First-principles data

TiGeO₄ (100) surface (I4̄m2), 3.7 Å film
functional: DFT-HSE06
theoretical VBM–CBM gap: 5.34 eV

chalcopyrite CdGeP2 (I-42d), Se substituting for Ge, 1 in 8
functional: optPBE-vdW
ΔE_sub: 2.19 eV

Ga₅PAs₃Sb (010) surface (Imm2), 6.1 Å film
functional: HSE03
theoretical VBM–CBM gap: 0.34 eV

MnIr₄ (I4/m)
functional: DFT-PBEsol
remark: not the ground state
atomic volume: 13.5 Å³/atom